1. water-solvated Zr(OSiH3)2(OH)-OSiH3, before any attack on the bond shown by the dash: ωB97M-V/SMD//B3LYP-D4 Wiberg bond order between the central Zr and the leaving O 0.85, IAO charge on the central Zr atom 1.85 e, leaving O atom charge (IAO) -0.94 e, HOMO energy -10.666 eV, LUMO eigenvalue (state may have diffuse character) 0.577 eV